Simulation summary

According to r2SCAN, a (10-10) slab of hexagonal CoFeSi in P-62m (5.1 Å slab) (remark: doubtful) has a vacuum work function of 4.47 eV.

At the HSE06 level, a neutral Si-on-Ta antisite in HfTa2WSi2 in Fmm2 (36-atom cell, from the pure elements) (remark: doubtful: it includes the strain energy of another functional's geometry) shows a ΔEf of 2.21 eV.

At the r2SCAN level, trigonal Cu3Ni4Co in P3m1 shows a density of electronic states g(E) within roughly 0.4 eV on either side of the Fermi level of 0.876 states/eV per atom, a DOS spin polarization near EF of -64.84 %, a Voigt–Reuss–Hill shear modulus of 73.48 GPa, a VRH-averaged elastic modulus E of 195.2 GPa, a C11 of 319.1 GPa and a C12 of 158.9 GPa.

According to LDA, a two-dimensional structure of orthorhombic Sn5Mg3O8 in Cmm2 (2-layer stack) has a directionally averaged hole effective mass (harmonic mean) of 1.073 m₀.